DFT results

Ag₂HBr [P4/nmm] by PET-MAD-S 1.6 (machine-learned potential) (remark: doubtful: it relaxed to a cell whose proportions differ from the given one's by over 8%) => E_form -0.06 eV atom⁻¹
AlW₄C₃ [P6₃/mmc] by rev-vdW-DF2 (remark: doubtful: it includes the strain energy of another functional's geometry) => E_form 0.13 eV atom⁻¹
VNb₃Ta₂N₆ [P3m1] by AM05 (remark: doubtful: it includes the strain energy of another functional's geometry) => E_form -1.47 eV atom⁻¹
Fe₂YSi₂ [I4/mmm] by r²SCAN (remark: doubtful: it includes the strain energy of another functional's geometry) => E_form -0.51 eV atom⁻¹
Cd4CCl4 [I4/mmm] by PBEsol => E_form -0.31 eV atom⁻¹
PtSnS₂Se₂ [P2/m] by LDA => E_form -0.48 eV atom⁻¹
Na2Bi2O3Se [Imm2] by LDA (remark: doubtful: it includes the strain energy of another functional's geometry) => E_form -1.23 eV atom⁻¹
TiReS4 [P-6m2] by PBE+D3(BJ) => E_form -0.85 eV atom⁻¹
Fe3Co2Ni [P-3m1] by vdW-DF2 (remark: doubtful: it includes the strain energy of another functional's geometry) => E_form -0.02 eV atom⁻¹
Zr₂HfN₃ [I4/mmm] by PBE => E_form -1.76 eV atom⁻¹
SnWS₄ [Pmma] by PBE+D3(BJ) => E_form -0.43 eV atom⁻¹
AlGaP₂ [R3m] by PBE => E_form -0.53 eV atom⁻¹